DFT results

According to Stillinger-Weber (force field), a sheet of Mo2Te3S (+2.4% biaxial strain in its plane) has a total energy per atom referenced to zero strain of 12.02 meV atom⁻¹ and a mean normal membrane stress (tension positive) of 2.181 N/m.

According to MACE-MPA-0 (machine-learned potential), Pb₂GeSSe₂ (space group Immm) (remark: without LO-TO splitting) has a highest-frequency Γ mode without LO–TO splitting of 194 cm-1.

According to WC, InAlTe3 (space group R-3) has a heat of formation of -0.30 eV atom⁻¹.

According to PET-OMat-S (machine-learned potential), Al₂ZnNi₂Fe (space group Pm) (+2% strain applied along the [001] axis) has a total energy per atom referenced to zero strain of 2.101 meV atom⁻¹ and a uniaxial normal stress (compression negative) of 2.797 GPa.

According to DFT-PBEsol, CuBa₂B₆O₁₂ (space group R3̄) (remark: doubtful) has a density of states N(E) averaged over approximately EF ± 0.4 eV of 0.136 states/eV per atom and a spin polarisation of the electronic states near the Fermi level of -93.29 %.

According to DFT-PBEsol, LaKTe₂ (space group R3̄m) (-2% strain applied along the [11̄00] axis) has a theoretical minimum direct energy gap of 1.882 eV.

At the optB88-vdW level, NbWTe4 (space group P-6m2) shows a cell volume per atom of 27.2 A^3/atom.

According to DFT-PBE, Mn₂OS (space group R3̄m) has a mass per unit volume of 4.849 g/cc, an average nearest-neighbour interatomic distance of 2.329 Å, a cell length a of 3.398 Å, a cell parameter along the c axis of 16.23 Å and an avg. NN distance at the Mn site (6 neighbors) of 2.389 Å.